Computed values

LAK with a full core hole on r2SCAN geometries predicts that an O atom (neighbours Ga at 1.81 Å (which has 4 O), Ga at 1.89 Å (4 O), In at 2.15 Å (6 O)) in amorphous InGaZnO4 (cooled at 3 K/ps) (defect-free, quenched sample 5, 1 eV broadening, energy scale calibrated to ZnO's measured peak) (remark: such values missed their lab check; a learned potential made the glass) has a X-ray absorption onset E_onset at the O K edge (0.25 Mb criterion) of 532.58 eV, an O K-edge XAS centroid (528–548 eV) of 538.60 eV, an energy of the 1st of 4 peaks in the oxygen K-edge X-ray absorption spectrum of 534.4 eV, a position of the 2nd of 4 oxygen K-edge absorption peaks of 536.3 eV, an O K-edge XANES peak position (peak 3 of 4) of 538.6 eV and a position of the 4th of 4 absorption peaks at the O K edge of 544.6 eV.